formula & space group & method & result \\
\hline
Cu3Ti2 & P4/nmm & DFT-r2SCAN & % change in a per 1% change in cell volume 0.34; relative change in cell parameter c (%) for a relative volume change of 1% 0.33 \\
Ta2Mg3O8 & C2/c & DFT-r2SCAN & % change in a per 1% change in cell volume 0.12; percent change in lattice parameter b per 1% change in volume 0.43; relative change in cell parameter c (%) for a relative volume change of 1% 0.37 \\